Relaxed structures from a DFT study of an adatom of Cr on free-standing monolayer InSe

They can include metastable forms and reference structures, such as a clean host or a free molecule. Learned potentials proposed many of the starting structures, and made any amorphous part.

A slab (CrIn72Se72, charge +2, net moment 4 μB), relaxed in r2SCAN+rVV10:
145
Lattice="24.0428 0 0 -12.0214 20.8217 0 0 0 21" pbc="T T F"
Se 3.945 16.16 7.334
Se 8.023 16.179 7.32
Se 5.995 19.688 7.321
Se 10.056 19.691 7.319
Se 0.018 2.341 7.413
Se 4.02 2.321 7.435
Se 8.019 2.317 7.442
Se 12.017 2.32 7.44
Se 16.019 2.336 7.427
Se 20.039 2.367 7.368
Se -1.999 5.8 7.425
Se 2.011 5.792 7.436
Se 6.016 5.788 7.445
Se 10.02 5.787 7.448
Se 14.023 5.788 7.444
Se 18.029 5.798 7.427
Se 8.017 9.25 7.444
Se -4.008 9.255 7.431
Se -0.002 9.253 7.432
Se 4.008 9.253 7.438
Se 12.023 9.252 7.444
Se 16.029 9.253 7.437
Se -6.007 12.718 7.429
Se -2.012 12.717 7.426
Se 1.985 12.709 7.418
Se 5.997 12.707 7.426
Se 10.034 12.707 7.431
Se 14.039 12.712 7.424
Se -7.994 16.187 7.42
Se -4.007 16.191 7.429
Se -0.023 16.185 7.417
Se 12.076 16.169 7.357
Se -9.984 19.666 7.409
Se -5.999 19.666 7.432
Se -2.007 19.665 7.433
Se 1.979 19.663 7.419
In 20.05 0.027 8.52
In 5.97 17.335 8.481
In 10.057 17.353 8.507
In 0.031 0.016 8.621
In 16.019 0.004 8.613
In 8.014 13.882 8.606
In 4.037 0.013 8.706
In 8.017 0.006 8.716
In 11.997 0.012 8.71
In -1.991 3.494 8.681
In 2.029 3.488 8.709
In 6.022 3.477 8.721
In 10.012 3.476 8.724
In 14.004 3.485 8.718
In 18.033 3.495 8.685
In 0.007 6.947 8.712
In 4.014 6.94 8.72
In 8.017 6.934 8.726
In 12.019 6.94 8.726
In 16.026 6.948 8.717
In -4.006 6.951 8.707
In -6.008 10.41 8.712
In -2.006 10.409 8.71
In 1.997 10.4 8.711
In 6.009 10.385 8.716
In 10.021 10.386 8.72
In 14.032 10.404 8.716
In -8 13.875 8.704
In -4.008 13.877 8.709
In -0.017 13.871 8.699
In 3.977 13.869 8.671
In 12.049 13.872 8.681
In -9.987 17.348 8.674
In 1.975 17.336 8.669
In -5.999 17.353 8.708
In -2.016 17.351 8.708
In 5.874 17.278 11.248
In 20.049 0.1 11.298
In 10.13 17.309 11.281
In 0.173 0.091 11.413
In 15.85 0.084 11.409
In 8.005 13.68 11.404
In 4.052 0.014 11.495
In 8.017 0.006 11.503
In 11.978 0.013 11.499
In -1.986 3.491 11.468
In 2.037 3.497 11.498
In 6.023 3.477 11.509
In 10.011 3.477 11.512
In 13.997 3.492 11.507
In 18.027 3.49 11.471
In -4.006 6.945 11.493
In 0.004 6.945 11.499
In 4.013 6.939 11.508
In 8.016 6.933 11.515
In 12.019 6.939 11.514
In 16.028 6.945 11.503
In -6.008 10.409 11.499
In -2.008 10.408 11.497
In 1.995 10.401 11.497
In 6.002 10.371 11.505
In 10.024 10.376 11.509
In 14.032 10.406 11.502
In -8.005 13.876 11.49
In -4.009 13.877 11.495
In -0.015 13.871 11.486
In 3.976 13.859 11.459
In 12.044 13.867 11.467
In -2.016 17.349 11.494
In 1.965 17.339 11.458
In -9.983 17.352 11.462
In -6.001 17.351 11.495
Se 7.996 16.3 12.605
Se 6.049 19.608 12.614
Se 10.027 19.658 12.642
Se 20.041 2.282 12.727
Se 4.017 16.203 12.722
Se 12.005 16.214 12.723
Se 0.004 2.318 12.763
Se 4.013 2.315 12.783
Se 8.017 2.312 12.79
Se 12.02 2.311 12.79
Se 16.038 2.302 12.765
Se -2.005 5.772 12.77
Se 2.004 5.79 12.787
Se 6.011 5.786 12.792
Se 10.02 5.786 12.795
Se 14.031 5.786 12.793
Se 18.036 5.771 12.773
Se -4.008 9.248 12.778
Se -0.004 9.253 12.78
Se 4 9.257 12.789
Se 8.014 9.257 12.794
Se 12.028 9.259 12.793
Se 16.031 9.254 12.783
Se -6.013 12.723 12.777
Se -2.005 12.722 12.775
Se 2.003 12.728 12.766
Se 5.998 12.736 12.76
Se 10.017 12.744 12.763
Se 14.02 12.733 12.772
Se -8.019 16.195 12.766
Se -4.009 16.19 12.777
Se 0.001 16.191 12.764
Se 1.994 19.649 12.76
Se -10 19.66 12.762
Se -6.002 19.66 12.784
Se -2.008 19.657 12.786
Cr 8.023 18.528 13.681

A slab (CrIn72Se72, charge +2, net moment 4 μB), relaxed in r2SCAN+rVV10:
145
Lattice="24.0428 0 0 -12.0214 20.8217 0 0 0 21" pbc="T T F"
Se 0.011 2.423 7.224
Se -9.916 19.619 7.223
Se 9.91 19.602 7.195
Se 4.049 2.337 7.332
Se 8.038 2.317 7.394
Se 12.029 2.312 7.408
Se 16.022 2.314 7.4
Se 20.017 2.323 7.376
Se -2.01 5.811 7.404
Se 2.018 5.818 7.381
Se 6.026 5.802 7.395
Se 10.029 5.79 7.405
Se 14.03 5.787 7.412
Se 18.03 5.794 7.406
Se -4.007 9.259 7.418
Se 0 9.267 7.402
Se 4.011 9.264 7.407
Se 8.018 9.261 7.408
Se 12.027 9.256 7.412
Se 16.035 9.257 7.418
Se -6.006 12.721 7.418
Se -2.004 12.723 7.415
Se 2 12.723 7.41
Se 6.006 12.72 7.408
Se 10.016 12.718 7.4
Se 14.033 12.717 7.406
Se -7.993 16.175 7.404
Se -3.995 16.187 7.402
Se -0.002 16.191 7.41
Se 3.991 16.184 7.397
Se 7.987 16.17 7.382
Se 12.021 16.173 7.378
Se -5.973 19.658 7.38
Se -1.993 19.662 7.407
Se 1.998 19.661 7.408
Se 5.976 19.653 7.381
In 12.007 20.812 8.129
In 4.041 0.021 8.568
In -2.002 3.478 8.583
In 2.039 3.488 8.569
In -10.009 17.348 8.584
In 9.996 17.339 8.582
In 7.993 20.809 8.581
In 8.044 0.01 8.676
In 12.024 0.004 8.689
In 16.006 0.006 8.679
In 6.051 3.493 8.652
In 10.037 3.481 8.682
In 14.021 3.478 8.686
In 18.002 3.488 8.67
In 12.028 6.944 8.69
In 16.022 6.947 8.692
In 0.009 6.965 8.666
In 4.032 6.96 8.677
In 8.034 6.951 8.682
In 20.018 6.957 8.692
In -6.01 10.411 8.701
In -2.002 10.417 8.693
In 2.006 10.416 8.688
In 6.016 10.411 8.69
In 10.023 10.403 8.687
In 14.028 10.402 8.693
In 12.023 13.846 8.671
In -4.001 13.878 8.693
In 0 13.88 8.69
In 4 13.875 8.686
In 8.008 13.858 8.68
In 16.035 13.856 8.692
In -5.984 17.346 8.666
In -1.997 17.349 8.687
In 1.996 17.348 8.685
In 5.985 17.336 8.66
In 11.958 20.781 10.881
In 19.947 0.041 11.376
In 4.121 0.101 11.36
In 2.149 3.516 11.361
In 6.085 3.512 11.443
In 21.928 3.498 11.384
In 0.008 6.947 11.448
In 13.995 17.241 11.385
In 5.991 17.34 11.444
In 10.01 17.255 11.378
In -6 17.354 11.448
In 8.041 0.012 11.464
In 12.023 0.003 11.477
In 16.007 0.005 11.467
In 10.042 3.482 11.47
In 14.017 3.478 11.475
In 17.975 3.499 11.458
In 12.028 6.944 11.478
In 16.021 6.949 11.481
In 20.019 6.95 11.479
In 4.032 6.956 11.465
In 8.037 6.955 11.47
In -6.01 10.411 11.489
In -2 10.412 11.48
In 2.003 10.411 11.474
In 6.015 10.41 11.478
In 10.021 10.4 11.475
In 14.029 10.399 11.481
In 12.019 13.817 11.459
In -4.004 13.882 11.479
In -0.001 13.88 11.477
In 4.001 13.877 11.472
In 8.009 13.859 11.468
In 16.029 13.861 11.479
In -2.003 17.35 11.474
In 1.997 17.347 11.472
Se 0.048 2.171 12.495
Se -10.114 19.777 12.498
Se 10.112 19.721 12.558
Se 4.048 2.336 12.719
Se 8.03 2.319 12.745
Se 20.021 2.303 12.71
Se -1.986 5.739 12.72
Se 2.005 5.747 12.715
Se 6.024 5.793 12.746
Se -8.043 16.231 12.72
Se 4.012 16.197 12.747
Se 8.026 16.213 12.72
Se 12.006 16.187 12.709
Se -6.04 19.683 12.715
Se 6.033 19.665 12.719
Se 12.027 2.313 12.757
Se 16.025 2.31 12.755
Se 10.024 5.787 12.755
Se 14.028 5.784 12.758
Se 18.031 5.782 12.761
Se -3.999 9.247 12.764
Se 0.002 9.233 12.751
Se 4.005 9.249 12.754
Se 8.017 9.258 12.758
Se 12.024 9.256 12.758
Se 16.032 9.255 12.766
Se -6.012 12.734 12.764
Se -2.005 12.723 12.758
Se 2.002 12.72 12.754
Se 6.01 12.729 12.754
Se 10.014 12.723 12.756
Se 14.024 12.724 12.762
Se -4.023 16.206 12.751
Se -0.004 16.195 12.754
Se -2.008 19.665 12.754
Se 2.008 19.661 12.753
Cr 0.072 0.043 13.805

A slab (CrIn72Se72, net moment 4 μB), relaxed in r2SCAN+rVV10:
145
Lattice="24.0428 0 0 -12.0214 20.8217 0 0 0 21" pbc="T T F"
Se -7.911 16.134 7.421
Se 11.975 16.16 7.489
Se 8.011 2.297 7.621
Se 12.022 2.302 7.618
Se 16.036 2.3 7.63
Se -1.991 5.769 7.616
Se 2.006 5.759 7.642
Se 5.997 5.764 7.611
Se 10.012 5.765 7.607
Se 14.027 5.762 7.599
Se 18.042 5.757 7.614
Se -3.992 9.233 7.586
Se 0.009 9.238 7.615
Se 4.006 9.241 7.616
Se 8 9.235 7.587
Se 12.019 9.23 7.571
Se 16.036 9.229 7.576
Se -5.976 12.687 7.553
Se -1.984 12.713 7.592
Se 2.011 12.722 7.612
Se 6.006 12.721 7.606
Se 9.994 12.699 7.593
Se 14.029 12.703 7.564
Se -3.983 16.192 7.591
Se 0.008 16.196 7.611
Se 4.013 16.197 7.621
Se 8.017 16.201 7.64
Se -2.014 19.667 7.629
Se 2.014 19.664 7.634
Se 0.015 2.279 7.715
Se 20.044 2.282 7.653
Se -10.009 19.624 7.677
Se -6.053 19.685 7.697
Se 6.04 19.671 7.661
Se 10.073 19.668 7.742
Se 3.99 2.252 7.752
In 14.088 17.173 8.74
In 14.027 10.387 8.841
In -7.982 13.876 8.792
In 12.017 13.88 8.802
In -6.019 17.312 8.85
In 8.01 -0.001 8.924
In 6.027 3.465 8.914
In 10.014 3.456 8.891
In 14.025 3.459 8.892
In 18.036 3.455 8.909
In 22.033 3.471 8.917
In -4 6.931 8.878
In 0.004 6.931 8.904
In 4.009 6.931 8.902
In 8.005 6.927 8.874
In 12.022 6.926 8.867
In 16.031 6.925 8.869
In -2.001 10.402 8.872
In 2.006 10.407 8.888
In 6.013 10.403 8.878
In 10.015 10.376 8.855
In 18.041 10.39 8.85
In -3.998 13.868 8.85
In 0.004 13.879 8.881
In 4.01 13.879 8.892
In 8.007 13.87 8.887
In -1.999 17.347 8.89
In 2.005 17.346 8.898
In 6.007 17.348 8.912
In 10.061 17.302 8.902
In -0.002 20.815 8.9
In 4.015 20.817 8.917
In 2.001 3.479 8.979
In -11.947 20.795 9.019
In -8.063 20.757 9.047
In 8.036 20.812 8.96
In 14.01 17.336 11.522
In 10.021 10.388 11.636
In 14.028 10.389 11.625
In 18.026 10.412 11.633
In -7.993 13.888 11.58
In -4.009 13.876 11.636
In 12.052 13.85 11.593
In -6.036 17.326 11.639
In 8.002 0.002 11.707
In 16.029 0 11.704
In 6.05 3.513 11.688
In 10.018 3.462 11.677
In 14.021 3.465 11.676
In 18.025 3.466 11.696
In 21.992 3.548 11.692
In 12.024 6.934 11.652
In 16.025 6.933 11.654
In -4.023 6.971 11.661
In -0.005 6.96 11.691
In 4.015 6.956 11.688
In 8.019 6.952 11.66
In -2.011 10.419 11.658
In 2.004 10.42 11.672
In 6.017 10.414 11.663
In -0.003 13.885 11.666
In 4.007 13.883 11.678
In 8.011 13.874 11.672
In 1.986 17.347 11.682
In 9.996 17.265 11.687
In -2.016 17.35 11.673
In 5.974 17.353 11.692
In -0.006 20.818 11.685
In 20.031 0.014 11.751
In 0.116 0.125 11.809
In 2 3.521 11.76
In -8.079 20.811 11.861
Se 10.021 5.787 12.933
Se 14.024 5.784 12.938
Se 18.028 5.793 12.943
Se -4.023 9.279 12.935
Se -0.008 9.281 12.948
Se 4.013 9.276 12.948
Se 8.024 9.262 12.936
Se 12.029 9.25 12.919
Se 16.028 9.252 12.916
Se -6.02 12.723 12.898
Se -2.012 12.731 12.931
Se 1.999 12.732 12.948
Se 6.012 12.721 12.95
Se 10.044 12.707 12.888
Se 14.052 12.718 12.869
Se -8.048 16.168 12.879
Se -4.027 16.182 12.921
Se 8.025 2.318 12.978
Se 12.022 2.311 12.957
Se 16.019 2.317 12.97
Se 20.031 2.333 12.999
Se 4.06 2.398 12.977
Se -0.076 2.465 13.015
Se 2.006 5.849 12.996
Se 6.03 5.823 12.966
Se -2.034 5.852 12.971
Se -0.017 16.191 12.953
Se 3.98 16.189 12.967
Se 7.958 16.183 12.962
Se -6 19.616 12.975
Se 10.086 19.615 12.987
Se -2.006 19.657 12.962
Se 1.999 19.659 12.962
Se 6.006 19.657 12.996
Se 11.806 16.004 13.154
Cr 12.548 18.379 13.42
Se -10.025 20.322 13.579

A slab (CrIn72Se72, net moment 6 μB), relaxed in r2SCAN+rVV10:
145
Lattice="24.0428 0 0 -12.0214 20.8217 0 0 0 21" pbc="T T F"
Se 7.992 16.182 7.146
Se 12.021 16.174 7.14
Se 10.001 19.675 7.141
Se 0 2.338 7.152
Se 4.008 2.331 7.164
Se 8.014 2.313 7.181
Se 12.019 2.312 7.176
Se 16.025 2.313 7.174
Se 20.033 2.332 7.158
Se -2.005 5.792 7.174
Se 2.004 5.791 7.177
Se 6.01 5.784 7.179
Se 10.016 5.782 7.176
Se 14.024 5.783 7.174
Se 18.03 5.785 7.174
Se -4.007 9.254 7.177
Se -0.001 9.256 7.175
Se 4.004 9.253 7.177
Se 8.011 9.25 7.175
Se 12.02 9.251 7.174
Se 16.029 9.251 7.175
Se -6.004 12.718 7.175
Se -2.002 12.722 7.175
Se 1.998 12.721 7.173
Se 6.002 12.717 7.172
Se 10.002 12.712 7.158
Se 14.04 12.713 7.158
Se -7.993 16.182 7.153
Se -4.001 16.19 7.178
Se -0.002 16.192 7.178
Se 3.997 16.19 7.172
Se -10 19.675 7.151
Se -5.994 19.657 7.164
Se -2.004 19.663 7.179
Se 1.999 19.663 7.175
Se 5.992 19.657 7.157
In -0.003 0.009 8.379
In 4.03 0.012 8.433
In 16.022 0 8.447
In 20.014 0.011 8.424
In -2.009 3.478 8.439
In 2.006 3.478 8.443
In 14.021 3.471 8.449
In 18.028 3.472 8.447
In 12.02 6.937 8.45
In 10.015 10.405 8.448
In 14.025 10.405 8.448
In -8.01 13.872 8.44
In 4 13.877 8.447
In 8.008 13.873 8.436
In 12.021 13.856 8.424
In -10.012 17.344 8.379
In -6.002 17.35 8.444
In 6 17.349 8.436
In 10.009 17.346 8.372
In 8.018 -0.001 8.454
In 12.02 0 8.454
In 6.012 3.473 8.454
In 10.019 3.471 8.453
In -0.002 6.946 8.451
In 4.009 6.942 8.455
In 8.015 6.939 8.454
In 16.026 6.939 8.451
In 20.032 6.942 8.452
In -2.004 10.41 8.453
In 2.001 10.41 8.452
In 6.009 10.406 8.452
In 18.032 10.406 8.452
In -4.003 13.876 8.452
In -0.001 13.878 8.453
In -2.001 17.351 8.455
In 1.999 17.351 8.452
In -0.002 0.043 11.165
In 4.058 0.028 11.235
In 8.03 0 11.241
In 12.021 0 11.241
In 16.01 0 11.233
In 19.984 0.028 11.226
In 2.011 3.478 11.23
In 6.018 3.483 11.241
In 10.02 3.471 11.239
In 14.02 3.471 11.235
In 18.021 3.483 11.233
In 22.029 3.478 11.226
In -0.001 6.944 11.237
In 4.009 6.942 11.241
In 8.014 6.939 11.241
In 12.02 6.935 11.236
In 16.027 6.939 11.238
In 20.031 6.942 11.238
In -2.004 10.41 11.239
In 2.002 10.41 11.238
In 6.009 10.406 11.238
In 10.009 10.394 11.234
In 14.031 10.395 11.234
In 18.031 10.406 11.239
In 12.02 13.821 11.226
In -4.004 13.877 11.237
In -0.001 13.879 11.238
In 4.002 13.878 11.233
In 8.01 13.869 11.224
In 16.031 13.868 11.228
In -9.981 17.328 11.164
In 9.978 17.328 11.158
In -6 17.353 11.231
In -2.001 17.352 11.241
In 1.998 17.352 11.238
In 5.998 17.353 11.223
Se -0.003 2.31 12.5
Se 4.011 2.328 12.521
Se 8.014 2.313 12.514
Se 12.021 2.313 12.516
Se 16.026 2.313 12.508
Se 20.028 2.327 12.514
Se -2.005 5.782 12.51
Se 2.001 5.783 12.513
Se 6.011 5.79 12.522
Se 10.018 5.783 12.516
Se 14.023 5.782 12.514
Se 18.03 5.788 12.518
Se 8.008 9.25 12.519
Se 16.032 9.249 12.518
Se -4.007 9.254 12.516
Se -0.001 9.254 12.516
Se 4.004 9.255 12.516
Se 12.02 9.251 12.508
Se -6.012 12.724 12.511
Se -2.003 12.723 12.516
Se 2.003 12.723 12.515
Se 6.01 12.725 12.508
Se 10.006 12.712 12.512
Se 14.033 12.711 12.514
Se -8.019 16.194 12.5
Se -4.009 16.193 12.513
Se 0 16.191 12.516
Se 4.008 16.193 12.508
Se 8.017 16.196 12.495
Se 12.018 16.235 12.49
Se -10.056 19.643 12.497
Se 10.052 19.642 12.491
Se -5.995 19.66 12.522
Se -1.997 19.661 12.522
Se 1.997 19.661 12.519
Se 5.994 19.661 12.512
Cr 12.014 18.502 13.86

A slab (CrIn72Se72, net moment 6 μB), relaxed in r2SCAN+rVV10:
145
Lattice="24.0428 0 0 -12.0214 20.8217 0 0 0 21" pbc="T T F"
Se 4.022 2.322 7.149
Se 20.021 2.322 7.148
Se 0 2.375 7.095
Se 12.021 16.177 7.147
Se -9.964 19.634 7.094
Se 9.966 19.634 7.102
Se 8.022 2.313 7.179
Se 12.022 2.312 7.184
Se 16.023 2.313 7.181
Se -2.005 5.805 7.17
Se 2.006 5.804 7.171
Se 6.014 5.79 7.179
Se 10.019 5.784 7.183
Se 14.024 5.784 7.183
Se 18.03 5.789 7.181
Se -4.007 9.259 7.185
Se 0.001 9.264 7.18
Se 4.008 9.259 7.185
Se 8.013 9.255 7.184
Se 12.022 9.253 7.183
Se 16.03 9.255 7.183
Se -6.007 12.722 7.184
Se -2.002 12.725 7.184
Se 2.003 12.725 7.184
Se 6.008 12.722 7.186
Se 10.015 12.72 7.182
Se 14.028 12.72 7.181
Se -7.997 16.182 7.169
Se -3.998 16.19 7.18
Se 0.001 16.193 7.184
Se 3.999 16.19 7.182
Se 7.998 16.183 7.171
Se -5.991 19.657 7.17
Se -1.999 19.663 7.184
Se 2.001 19.663 7.185
Se 5.993 19.657 7.172
In 0.003 0.001 8.19
In 4.022 0.007 8.415
In 20.021 0.008 8.419
In 2.017 3.479 8.416
In 6.019 3.475 8.446
In 18.026 3.474 8.448
In 22.026 3.48 8.414
In 0 6.953 8.449
In 12.022 13.874 8.448
In -6 17.346 8.448
In 6.002 17.346 8.45
In 10.018 17.333 8.418
In 14.027 17.334 8.413
In 8.023 0.002 8.456
In 12.022 0.001 8.463
In 16.021 0.001 8.458
In 10.022 3.472 8.459
In 14.022 3.472 8.459
In -4.011 6.947 8.456
In 4.013 6.947 8.457
In 8.018 6.943 8.459
In 12.022 6.941 8.459
In 16.025 6.943 8.458
In -6.011 10.411 8.462
In -2.003 10.415 8.46
In 2.004 10.415 8.461
In 6.012 10.41 8.463
In 10.018 10.406 8.459
In 14.025 10.406 8.458
In -8.01 13.874 8.456
In -4.004 13.88 8.46
In 0 13.881 8.461
In 4.005 13.879 8.461
In 8.012 13.874 8.458
In -2 17.35 8.46
In 2.001 17.35 8.461
In 0.003 0.002 10.953
In 4.033 0.018 11.211
In 8.025 0.002 11.243
In 12.021 -0.001 11.25
In 16.019 0.001 11.245
In 20.01 0.02 11.214
In 2.032 3.483 11.212
In 6.031 3.482 11.235
In 10.023 3.472 11.245
In 14.02 3.472 11.245
In 18.013 3.481 11.237
In 22.014 3.483 11.21
In -4.012 6.949 11.243
In 0 6.943 11.234
In 4.014 6.949 11.243
In 8.019 6.944 11.245
In 12.022 6.941 11.246
In 16.024 6.945 11.245
In -6.01 10.411 11.249
In -2.003 10.413 11.246
In 2.005 10.412 11.247
In 6.01 10.411 11.25
In 10.017 10.405 11.245
In 14.027 10.405 11.245
In -8.009 13.872 11.243
In -4.006 13.88 11.246
In 0 13.881 11.247
In 4.006 13.88 11.247
In 8.01 13.872 11.245
In 12.022 13.859 11.236
In 10.021 17.318 11.214
In 14.022 17.32 11.209
In -6.009 17.351 11.233
In -2.002 17.351 11.246
In 2.002 17.351 11.247
In 6.01 17.351 11.235
Se 0.001 2.24 12.457
Se 4.015 2.318 12.501
Se 8.018 2.313 12.52
Se 12.022 2.313 12.524
Se 16.026 2.313 12.52
Se 20.031 2.319 12.503
Se -2.003 5.776 12.508
Se 2.004 5.777 12.508
Se 6.013 5.787 12.52
Se 10.019 5.784 12.522
Se 14.025 5.784 12.522
Se 18.031 5.788 12.518
Se 0 9.249 12.519
Se -4.005 9.255 12.525
Se 4.006 9.255 12.526
Se 8.014 9.254 12.525
Se 12.022 9.253 12.522
Se 16.029 9.254 12.525
Se -6.008 12.725 12.525
Se -2.003 12.725 12.524
Se 2.003 12.725 12.524
Se 6.009 12.725 12.526
Se 10.016 12.722 12.519
Se 14.028 12.721 12.518
Se -8.02 16.199 12.507
Se -4.012 16.198 12.518
Se 0 16.194 12.524
Se 4.013 16.198 12.519
Se 8.02 16.198 12.512
Se 12.024 16.187 12.504
Se -10.08 19.701 12.454
Se -6.017 19.668 12.508
Se -2.003 19.663 12.526
Se 2.003 19.663 12.526
Se 6.017 19.668 12.51
Se 10.085 19.702 12.452
Cr -12.022 20.819 13.906

A slab (CrIn72Se72, net moment 4 μB), relaxed in r2SCAN+rVV10:
145
Lattice="24.0428 0 0 -12.0214 20.8217 0 0 0 21" pbc="T T F"
Se -7.909 16.14 7.414
Se -5.973 12.691 7.546
Se 11.978 16.167 7.497
Se 8.011 2.301 7.622
Se 12.023 2.307 7.617
Se 16.037 2.305 7.626
Se 20.046 2.288 7.649
Se -1.988 5.774 7.611
Se 2.009 5.763 7.64
Se 5.999 5.768 7.61
Se 10.013 5.769 7.604
Se 14.028 5.766 7.594
Se 18.044 5.761 7.607
Se -3.988 9.238 7.578
Se 0.013 9.243 7.609
Se 4.008 9.245 7.612
Se 8.003 9.239 7.583
Se 12.021 9.235 7.567
Se 16.037 9.233 7.568
Se -1.981 12.719 7.585
Se 2.014 12.727 7.606
Se 6.009 12.726 7.604
Se 9.995 12.705 7.588
Se 14.029 12.709 7.557
Se -3.981 16.198 7.587
Se 0.01 16.202 7.607
Se 4.014 16.203 7.618
Se 8.018 16.206 7.632
Se -2.013 19.674 7.628
Se 2.015 19.67 7.631
Se 0.018 2.283 7.712
Se -10.008 19.624 7.687
Se -6.053 19.691 7.699
Se 6.042 19.676 7.659
Se 10.077 19.674 7.742
Se 3.991 2.255 7.756
In 14.093 17.172 8.749
In -5.999 10.393 8.841
In 10.016 10.383 8.85
In 14.03 10.393 8.834
In -7.98 13.882 8.782
In -3.996 13.873 8.844
In 12.019 13.882 8.801
In -6.018 17.315 8.845
In 8.012 0.003 8.926
In 12.021 -0.001 8.899
In 16.038 0.001 8.915
In -2.007 3.476 8.913
In 6.028 3.47 8.915
In 10.015 3.461 8.891
In 14.026 3.464 8.888
In 18.038 3.461 8.905
In -3.997 6.937 8.871
In 0.007 6.937 8.9
In 4.011 6.936 8.9
In 8.007 6.931 8.872
In 12.024 6.931 8.862
In 16.032 6.929 8.862
In -1.998 10.407 8.865
In 2.009 10.413 8.883
In 6.016 10.407 8.874
In 0.007 13.884 8.876
In 4.011 13.884 8.888
In 8.01 13.877 8.883
In 10.057 17.308 8.9
In -1.996 17.352 8.887
In 2.007 17.352 8.895
In 6.01 17.352 8.908
In 2.002 3.484 8.978
In -11.946 20.802 9.022
In 8.038 20.818 8.957
In -8.062 20.761 9.053
In 14.03 17.338 11.532
In 12.026 6.938 11.647
In 16.026 6.938 11.647
In -6.013 10.414 11.624
In 10.023 10.396 11.631
In 14.03 10.395 11.618
In -7.989 13.885 11.569
In -4.007 13.881 11.63
In 12.054 13.855 11.591
In -6.031 17.331 11.634
In 8.001 0.007 11.709
In 12.017 0.001 11.685
In 16.031 0.005 11.701
In 20.036 0.02 11.747
In 6.051 3.52 11.689
In 10.019 3.466 11.677
In 14.023 3.47 11.673
In 18.027 3.471 11.691
In -2.051 3.556 11.687
In -4.021 6.977 11.654
In -0.003 6.967 11.687
In 4.018 6.963 11.686
In 8.022 6.957 11.657
In -2.009 10.425 11.65
In 2.006 10.426 11.667
In 6.019 10.419 11.659
In -0.001 13.89 11.661
In 4.008 13.888 11.674
In 8.013 13.879 11.668
In 9.985 17.27 11.686
In -2.013 17.356 11.67
In 1.988 17.353 11.679
In 5.976 17.357 11.689
In 0.115 0.141 11.811
In 2.002 3.53 11.76
In 3.94 -0.002 11.868
Se 10.024 5.793 12.931
Se 14.026 5.79 12.934
Se 18.03 5.8 12.936
Se -4.02 9.284 12.928
Se -0.006 9.288 12.942
Se 4.015 9.283 12.945
Se 8.027 9.268 12.932
Se 12.031 9.256 12.912
Se 16.03 9.257 12.907
Se -6.016 12.722 12.889
Se -2.01 12.736 12.924
Se 2.001 12.737 12.943
Se 6.014 12.725 12.944
Se 10.046 12.712 12.887
Se 14.055 12.722 12.865
Se -8.032 16.159 12.878
Se -4.023 16.186 12.916
Se -0.014 16.195 12.949
Se 8.026 2.324 12.979
Se 12.025 2.317 12.955
Se 16.022 2.322 12.967
Se 20.032 2.34 12.996
Se 4.061 2.408 12.98
Se -0.077 2.478 13.016
Se 6.032 5.83 12.965
Se -2.033 5.859 12.966
Se 2.008 5.858 12.994
Se 3.982 16.195 12.963
Se 7.956 16.185 12.965
Se -6.002 19.618 12.976
Se 10.09 19.62 12.987
Se -2.004 19.661 12.961
Se 2.001 19.664 12.961
Se 6.009 19.662 12.992
Se 11.809 16.015 13.144
Cr 12.555 18.388 13.414
Se -10.029 20.338 13.586
